* hexagonal SrNiO<sub>3</sub> (space group P6<sub>3</sub>/mmc): DFT-r2SCAN electron effective mass m* 1.37 m_0
* CH4N2O (space group P21212), at 1 GPa: vdW-DF3-opt2 electron effective mass m* 1.98 m_0
* Ge2SeTe (space group Cm): r²SCAN-L electron effective mass m* 0.31 m_0
* F4 O2 Os1 (space group P6<sub>1</sub>), +1.5% biaxial (0001) strain at constant perpendicular cell length: HSE06+D3(BJ) electron effective mass m* 4.82 m_0
* hexagonal WO<sub>3</sub> (space group P6/mmm), sheared by +3.38% between the [1-100] and [0001] axes: DFT-HSE06 electron effective mass m* 0.28 m_0 [experiment: unstrained WO3 (P21/c): electron mass 0.9 m_e (298 K, approximate value)]
* C<sub>8</sub>H<sub>20</sub>Cl<sub>4</sub>Se<sub>2</sub>Sn (space group P2<sub>1</sub>/c): r²SCAN+D3(BJ) electron effective mass m* 1.74 m_0
* Ba1 I1 La1 O6 (space group P312): PBEsol+D3(BJ) electron effective mass m* 0.62 m_0
* Cd3 Pb2 Se4 Te1 (space group R3m): r²SCAN+rVV10 (remark: doubtful) electron effective mass m* 0.59 m_0
* Ag2 Ba2 In1 S2 Se4 Y1 (space group C2/m), uniaxial strain ∥ [100]: +1.5%, transverse dimensions constant: DFT-r2SCAN electron effective mass m* 0.25 m_0
* La1 Li1 Ni1 Si1 (space group F-43m): DFT-r2SCAN electron effective mass m* 0.62 m_0
* Ba1 Hf1 S4 Sr1 (space group P2<sub>1</sub>/m): DFT-r2SCAN electron effective mass m* 0.64 m_0
* Ca2AlGaSn2H2 (space group P3m1): DFT-r2SCAN electron effective mass m* 0.29 m_0